Calculated properties

Crystal	System	Method	Result
solid Co(C8H12)(C9H7) (C8H12 has SMILES CC1=C(C)C(C)=C1C, C9H7 has SMILES c1cc[c-]2cccc2c1)	crystal of discrete molecules, P21, 2 f.u. per primitive cell	rev-vdW-DF2	average Co–C bond length 2.022 angstrom; min. intermol. C-H dist. 2.67 angstrom; shortest intermolecular H···H distance 2.35 angstrom; shortest intermolecular C···C distance 3.65 angstrom
solid Co(C6H10)(C5H5) (C6H10 has SMILES C=CCCC=C)	molecular crystal, space group Pc, 2 formula units per primitive cell, an ordered model of a disordered crystal	rev-vdW-DF2	average Co–C bond length 2.052 angstrom; min. intermol. C-H dist. 2.62 angstrom; shortest intermolecular H···H distance 2.14 angstrom; shortest intermolecular C···C distance 3.49 angstrom; min. intermol. Co-C dist. 3.92 angstrom